{"compound": "gaseous Y(OMe)", "system": "name: methoxoyttrium", "method": "CCSD(T)//ωB97X-D3(BJ)", "remark": "not checked against measurements", "vertical ionization potential [eV]": 6.13, "adiabatic ionisation energy [eV]": 6.08}
{"compound": "freestanding Hf0.5Zr0.5O2 membrane with (111) faces and 5 cation layers, derived from the polar oIII polymorph (Pca2_1)", "system": "polar axis c, Hf and Zr in alternate planes, in-plane lattice relaxed, with areas as cut, with 1 × (OH⁻ added on the positive face and H⁺ added on the negative face) per 45 Å² cell", "method": "LDA on r²SCAN+rVV10 geometries", "remark": "not checked against measurements; sensitive to the arrangement of H", "vacuum level difference between the polar faces (positive minus negative) [eV]": 0.10}
{"compound": "a parallel bilayer of MoSe2 sliding from AbA BcB to AbA CaC stacking", "system": "under a vertical pressure of 4 GPa, sites lettered from the bottom, anions in capitals", "method": "optB86b-vdW", "remark": "not checked against measurements; sensitive to the choice of valence shells", "sliding activation barrier Ea [meV per unit cell]": 42.81, "areal sliding energy barrier [meV Å⁻²]": 4.564, "maximum interlayer shear stress [MPa]": 1206}
{"compound": "gaseous SnMe3", "system": "name: trimethyltin", "method": "ωB97M-V//ωB97X-D3(BJ)", "remark": "not checked against measurements", "vertical ionization potential [eV]": 7.20, "adiabatic ionisation energy [eV]": 6.30, "electron affinity at the fixed neutral geometry [eV]": 0.90, "EA (adiabatic) [eV]": 1.56, "vertical photodetachment energy of the anion [eV]": 1.96}